Computed values

formula  space group  functional  remark  theoretical band gap E_g [eV]
rhombohedral Pb₂Sb₂Te₃  R-3m  HSE06 with spin-orbit coupling  -  0.00
tetragonal Co₂NdGe₂  I4/mmm  r2SCAN  4f levels left out  0.00